First-principles data

When In6P3Sb2As (C2/m) is calculated with GGA-PBEsol, the average distance from Sb to its 6 nearest neighbors is 2.997 Å and the average distance from As to its 6 nearest neighbors is 2.893 Å. When Bi2InSbSe6 (Pm) is calculated with HSE06, the average distance from Sb to its 6 nearest neighbors is 2.876 Å and the average distance from In to its 6 nearest neighbors is 2.797 Å.